A defect pair of fluorine at an interstitial site and an oxygen substitutional on carbon in 4H-silicon carbide (4H structure, net charge 0, Cs-symmetric geometry) was studied in r²SCAN (remark: may depend on the cell's size and k-points), where its mean separation of the defect's oxygen atom from 2 neighbouring silicon atoms equals 1.629 Å, its smallest bond length r(F–Si) at the defect centre equals 1.671 Å and its total magnetic moment (spin contribution) equals 1 μ_B.